[DFT-PBEsol] Ba2CuP2Pd (P-6m2, hexagonal): bulk resistivity at room temperature = 29.2 uOhm cm
[DFT-PBEsol] CuW7 (C2/m, monoclinic): bulk resistivity at room temperature = 15.6 uOhm cm
[DFT-r2SCAN] Ta2NbWRu2 (Cmmm): bulk resistivity at room temperature = 29.7 uOhm cm
[DFT-r2SCAN] CoNiSn2 (P-3m1): bulk resistivity at room temperature = 9.5 uOhm cm
[DFT-r2SCAN] CaGePd2Si (I4mm, tetragonal): bulk resistivity at room temperature = 20.7 uOhm cm
[DFT-PBEsol] ordered WSi0.75Ge0.25 (C2/m, monoclinic) (remark: doubtful: it relaxed to a cell whose proportions differ from the given one's by over 8%): bulk resistivity at room temperature = 43.6 uOhm cm
[DFT-r2SCAN] Al3Zr4 (P6/mmm, hexagonal): bulk resistivity at room temperature = 22.9 uOhm cm; vs experiment: resistivity 105.6 μΩ cm (293 K)
[DFT-PBEsol] Cu6IrRh (P4/mmm, tetragonal): bulk resistivity at room temperature = 11.2 uOhm cm
[DFT-r2SCAN] Ta3Te (Pm-3n, cubic): bulk resistivity at room temperature = 38.4 uOhm cm
[DFT-PBEsol] fcc silver: bulk resistivity at room temperature = 1.6 uOhm cm; vs experiment: resistivity 1.62 μΩ cm (300 K, conductivity)
[DFT-PBEsol] Mo6W (R-3m, rhombohedral): bulk resistivity at room temperature = 5.9 uOhm cm
[DFT-PBEsol] Zr2AlN (R3m), on the lattice of Zr2GaN: bulk resistivity at room temperature = 23.4 uOhm cm
[DFT-PBEsol] NbPd5Zn (P4/mmm, tetragonal): bulk resistivity at room temperature = 7.4 uOhm cm
[DFT-PBEsol] CaCu4Ni (P-6m2, hexagonal): bulk resistivity at room temperature = 6.6 uOhm cm
[DFT-PBEsol] AuIrPdTi (I-4m2, tetragonal), in the TiPdNiAu lattice: bulk resistivity at room temperature = 14.4 uOhm cm
[DFT-PBEsol] AgAu5Si (P4/mmm, tetragonal): bulk resistivity at room temperature = 8.7 uOhm cm